DFT results

Task: estimate the ωB97M-V//r2SCAN+rVV10 result for the ligand transfer F* + NbCl5 → Cl* + NbFCl4, which hands Cl to a top Si atom (originally bonded to 3 O and 1 F) on amorphous-phase SiO$_2$, θ(F) = 4.1 nm⁻² (simulation cell with a 1.45 nm² cross-section parallel to the surface) (remark: r2SCAN+rVV10 missed its lab check on barriers; one patch of a glass that a learned potential made; the surface is metastable, as it has a lower form).
Answer: energy barrier from the adsorbed state 1.31 eV, saddle-point energy relative to the separated reactants 0.57 eV, energy barrier of the back reaction from the adsorbed products 0.78 eV and effective barrier including desorption, defined as the largest rise from any state to a later state 1.31 eV